* tetragonal CuSr<sub>2</sub>Ba<sub>2</sub> in P4/mmm: DFT-r2SCAN mean atomic volume 50.4 A^3/atom